First-principles data

When a neutral S vacancy (site 1 of 4) in Cd3S2Te (Cm) (36-atom cell) is calculated with HSE06, the average outward relaxation of the first-neighbor shell around the defect is -0.250 Å and the maximum atomic displacement in the host lattice is 0.666 Å.
When the (100) surface plane of calcium magnesium germanide CaMgGe (P4/nmm) (13.1 Å thick) is calculated with BEEF-vdW, the electron affinity χ is 3.37 eV.